Compound	Case	Functional	Remark	C_Q(¹⁷O) [MHz]
amorphous InGaZnO4 quenched at 3 K/ps	O atom (bonded to 2 Ga and 1 Zn; to 1 In, 2 Ga and 1 Zn without the defect; 2.52 Å from the defect) at an O vacancy (charge 0; the missing O was bonded to 3 Ga; nearest metals Ga at 1.7 Å, Ga at 1.9 Å, Ga at 2.4 Å, Ga at 2.8 Å and Zn at 3.3 Å)	HSE06 on r2SCAN geometries	such values missed their lab check; a learned potential made the glass	4.34